Q: What does r2SCAN+rVV10 give for the reaction SiH2(g) + H* → SiH3* (insertion in a surface bond) at a surface Si atom on H-passivated Si(001)-(2×1) with +1.5% biaxial in-plane strain (slab model with a 2.44 nm² lateral cell) (remark: not checked against measurements; no saddle was found)?
A: The activation barrier from the start of the path is 0.00 eV.

Task: estimate the r2SCAN+rVV10 result for the reaction O-H* + Ru(PhEt)(Et-chd) → O-Ru(PhEt)(Et-chd·H)* (Ru(PhEt)(Et-chd) = (1-ethyl-1,4-cyclohexadiene)(ethylbenzene)ruthenium) on OH-terminated amorphous SiO2 (4.1 OH nm⁻²) (1.45 nm² of surface per supercell) (remark: this method missed its lab check on barriers; a higher saddle may lie on the way; a lower path may exist; an approximate top, which may be no true saddle; one patch of a glass that a learned potential made; the adsorbed and transition states count from slightly different forms of the surface; the slab has a lower form).
Answer: barrier height measured from the adsorbed state 0.47 eV